First-principles data

Crystal  Symmetry  Case  observed  Method  Remark  Surface energy per unit area [J/m^2]
(010)-oriented ordered Mg₀.₅Zn₀.₅O surface  Pmmn, #59  8.5 Å slab  -  PBE+D3(BJ)  doubtful: it includes the strain energy of another functional's geometry  1.1
(112̄0)-oriented LiNbO₂ surface  P6₃/mmc, #194  7.3 Å slab  -  LDA  doubtful: it includes the strain energy of another functional's geometry  2.6
(110)-oriented 3C-AlN surface  -  4.6 Å slab  -  PET-OMat-S (machine-learned potential)  -  2.3
(100)-oriented TiW₂ surface  Fmmm, #69  9.5 Å slab  -  PBE  -  3.1
(110)-oriented zinc-blende InP surface  -  8.3 Å slab  surface energy = 0.86 J/m² ((110) face, fracture surface energy)  LDA  doubtful: it includes the strain energy of another functional's geometry  0.8
(112̄0)-oriented ordered Cd₀.₅Zn₀.₅O surface  P3m1, #156  5.2 Å slab  -  PBEsol  doubtful: it includes the strain energy of another functional's geometry  1.0
(0001)-oriented ReW₄ surface  R3̄m, #166  13.6 Å slab  -  LDA  doubtful: it includes the strain energy of another functional's geometry  3.9
RhGe  Pnma  (100) surface, 5.7 Å film  -  PBEsol  -  2.2
Cd2SSe  R-3m  (11-20) surface, 7.9 Å film  -  PBE+D4  doubtful: it includes the strain energy of another functional's geometry  0.7
(100)-oriented AgCuZr₄ surface  C2/m, #12  22.7 Å slab  -  LDA  doubtful: it includes the strain energy of another functional's geometry  2.4
(110)-oriented rock-salt MgO surface  -  7.5 Å slab  MgO (Fm-3m): surface energy = 1.2 J/m² (experimental)  PW91  doubtful: it includes the strain energy of another functional's geometry  2.2
(112̄0)-oriented BGaP₂ surface  P3m1, #156  5.2 Å slab  -  PBEsol  -  0.8
HfZrCN  R3m  (11-20) surface, 4.9 Å film  -  r2SCAN  doubtful: it includes the strain energy of another functional's geometry  3.5
hydrophilite (CaCl₂)  -  (010)-oriented surface, 19.2 Å slab  -  PBEsol  -  0.3
CaMg2Bi2  P-3m1  (11-20) surface, 7.1 Å film  -  PBEsol  -  0.6
(010)-oriented AsGa₂InP₂ surface  Imm2, #44  4.0 Å slab  -  PW91  -  0.5
YSc2In2N5  I4mm  (110) surface, 4.7 Å film  -  revTPSS  doubtful: it includes the strain energy of another functional's geometry  1.0
Ga3AsSb2  P3m1  (11-20) surface, 6.4 Å film  -  PBEsol  doubtful: it includes the strain energy of another functional's geometry  0.6
(100)-oriented GeSiTi surface  C2/m, #12  20.6 Å slab  -  r2SCAN  doubtful: it includes the strain energy of another functional's geometry  1.5
(112̄0)-oriented 2H-LiNbS₂ surface  P6₃/mmc, #194  5.0 Å slab  -  CHGNet 0.3.0 (machine-learned potential)  -  0.8
(112̄0)-oriented ordered Ga₀.₅Al₀.₅P surface  R3m, #160  7.7 Å slab  -  r²SCAN+D3(BJ)  doubtful: it includes the strain energy of another functional's geometry  1.1
Pt3Cu  Pmmm  (110) surface, 9.0 Å film  -  WC  doubtful: it includes the strain energy of another functional's geometry  2.0
(112̄0)-oriented C₂IY₃ surface  P3̄m1, #164  7.5 Å slab  -  MACE-MPA-0 (machine-learned potential)  -  1.1
(112̄0)-oriented AlAs₂Ga₂Sb surface  P3m1, #156  6.2 Å slab  -  PBEsol  -  0.6
(112̄0)-oriented CSi surface  P6₃/mmc, #194  8.6 Å slab  CSi (phase not stated): mean surface energy = 2.8 J/m² (ceramic)  revPBE  doubtful: it includes the strain energy of another functional's geometry  2.7
(100)-oriented CNa₄O₆Zr surface  C2, #5  9.3 Å slab  -  LDA  doubtful: it includes the strain energy of another functional's geometry  0.5
(010)-oriented AlBN₂ surface  Pmc2₁, #26  15.1 Å slab  -  PET-OMat-S (machine-learned potential)  -  2.8
(100)-oriented theta-Al₂Cu surface  -  6.0 Å slab  -  PBEsol+D3(BJ)  doubtful: it includes the strain energy of another functional's geometry  2.0
(101̄0)-oriented CoFe surface  R3̄m, #166  5.0 Å slab  -  MEAM (force field)  -  2.3
H-LaBO3  P21/m  (010) surface, 10.3 Å film  -  r2SCAN  doubtful: it includes the strain energy of another functional's geometry  1.2
Al2AsSb  R3m  (11-20) surface, 8.5 Å film  -  PBE+D3  doubtful: it includes the strain energy of another functional's geometry  0.7
(001)-oriented FeMoP surface  Pnma, #62  13.3 Å slab  -  PBE  doubtful: it includes the strain energy of another functional's geometry  2.7